Simulation summary

| Formula | Symmetry | System | Theory | Result |
|---|---|---|---|---|
| CdSn2Se2Te | P3m1 | +3% (0001) biaxial strain | HSE06 | computed smallest direct gap 0.433 eV; energy relative to the unstrained cell 10.98 meV/atom; mean in-plane stress, positive in tension 2.089 GPa |
| Rb2SF4Br2 | I4/mmm | - | SevenNet-l3i5 (machine-learned potential) | lowest optical phonon at the zone centre (negative if imaginary) 12.36 cm⁻¹ |